DFT results

At the HSE06 on r2SCAN geometries level, an In atom (bonded to 4 O; 3.80 Å from the defect) at interstitial H (charge +1; as a hydroxyl; nearest metals Ga at 2.4 Å, Ga at 2.5 Å, In at 2.7 Å, Ga at 2.8 Å and In at 3.5 Å) in low-density a-InGaZnO4 (ρ = 5.53 g/cm³) (remark: such values missed their lab check, which had only other elements; a learned potential made the glass) shows a ¹¹⁵In NMR quadrupolar coupling parameter C_Q of 149 MHz.